Computed values

1. BiSbS₃, free-standing 2D crystal: PBEsol+D3(BJ) electron affinity 5.33 eV
2. KSbS₂ (001) surface in C2/c, no. 15, 5.8 Å film: PBE0@PBE electron affinity 2.79 eV
3. rutile-type silicon(IV) oxide (100) surface, 18.9 Å film: GGA-PBEsol electron affinity 3.96 eV [experimental value: SiO2 (amorphous): electron affinity = 0.9 eV (298 K)]
4. RbO (100) surface in Immm, no. 71, 10.4 Å film: r²SCAN electron affinity 0.66 eV
5. ZnSnCTe in R3m, (11-20) surface, 3.8 Å film: WC electron affinity 3.82 eV
6. InGa2P3 in P63mc, (10-10) surface, 10.2 Å film: r²SCAN electron affinity 3.90 eV
7. In₂SeS (100) surface in Pmn2₁, no. 31, 8.2 Å film: GGA-PBE electron affinity 4.37 eV
8. Cu2GeSe3 in Cc, (010) surface, 17.6 Å film: LDA electron affinity 4.85 eV
9. 1T-HfS2 in P-3m1, sheet, 4 layers: r²SCAN electron affinity 5.22 eV
10. MgC2 in I4/mmm, (001) surface, 8.4 Å film: SCAN electron affinity 4.12 eV
11. LaZnSbO, thin (100)-oriented layer, about 8 Å thick (on the ordered crystal's own axes): WC electron affinity 2.47 eV
12. CaBe₂As₂ (112̄0) surface in P3̄m1, no. 164, 7.7 Å film: GGA-PBEsol electron affinity 2.84 eV
13. rhombohedral bismuth triselenide in R3̄m, no. 166, free-standing 2D crystal, 3 layers: PBEsol+D3(BJ) electron affinity 4.97 eV
14. B1 barium monoselenide (001) surface, 16.4 Å film: GGA-PBEsol electron affinity 2.54 eV [experimental value: BaSe (cubic, Fm-3m): electron affinity = 0.95 eV (298 K)]
15. InGa₂AlP₄ (010) surface in Cm, no. 8, 9.8 Å film: HSE06@PBE electron affinity 3.57 eV
16. rock-salt YN in Fm-3m, (001) surface, 7.4 Å film: GGA-PBE electron affinity 2.82 eV